According to PBEsol on r²SCAN geometries, Ga replacing Pt at the coherent twin interface with (111) twin plane in Pt (platinum) (#225) (remark: not checked against measurements) has a segregation energy at the site closest to the fault plane (negative = bound) of 0.000 eV and an E_seg at the most stable site near the fault, negative for binding of -0.007 eV.
According to rev-vdW-DF2, B in place of one Al atom 2.9 Å below the Al-terminated NiAl(100) surface (remark: this method missed its lab check on pure metals) has an energy change on moving the impurity to this site from an equivalent site 5.7 Å below the surface of -0.15 eV.